First-principles data

r2SCAN ΔSCF on r2SCAN+rVV10 geometries run on clean monoclinic HfO2(001) surface, surface Hf atom (bonded to 6 O, and to O of the adsorbate; 1.1 Å below the adsorbate-free surface's top heavy atom) beside intact adsorbed N2O, coverage 0.95 per nm² (remark: its lab check passed, but had no case like this; the surface is metastable, as it has a lower form; its calibration, in a metal, may not carry over; less sure for a transition metal in a compound) finished: binding energy Eb of the hafnium 4f7/2 level with respect to the vacuum level of the surface without adsorbates (calibrated to one measured line) = 22.30 eV